Simulation summary

Formula	Symmetry	System	Method	Remark	Result
Cs2HgI4	P21/m	(10-1) surface, ending in Cs over I	r2SCAN+rVV10	-	scalar surface stress ½ Tr f (positive if tensile) 0.0 N/m
Sr2CaP2	Ibam	vacant P site (Va_P), at the allowed chemical potentials that minimize its formation energy	r2SCAN+rVV10 with HSE06 band edges	-	formation energy (EF = Eg/2) 0.86 eV
(0001) Hf5Si3 surface	P63/mcm	a half layer of Hf termination above Hf3Si3	r²SCAN	-	surface energy per unit area 2.05 J/m^2
AgCuInGaTe4	I-4	-	r2SCAN+rVV10 with HSE06 band edges	only lower bounds	Fermi-level limit for hole doping measured upward from the top of the valence band -0.24 eV; n-type doping limit (E_CBM − EF) 0.53 eV
Sc2W3Si4	Pnma	neutral vacant W site (Va_W), 8d site (0.17, 0.62, 0.33), W-rich conditions	r²SCAN	-	defect formation enthalpy ΔHf 1.65 eV
Mn2FeAl3	P4/mmm	(100) surface, ending in Mn2Fe over 3 Al	r²SCAN	-	WF 3.89 eV
(001) double perovskite Ca2CoWO6 surface	-	a half layer of Ca2O2 termination above 2 O, from the bulk band edges	r2SCAN+U	-	valence band maximum below the vacuum level 3.95 eV
AgCuCdSnSe4	I-4	Sr substitutional on Ag (Sr_Ag)	r2SCAN+rVV10 with HSE06 band edges	-	(+/0) thermodynamic transition level above the valence band edge 0.61 eV; (+/0) thermodynamic transition level below the conduction band edge 0.01 eV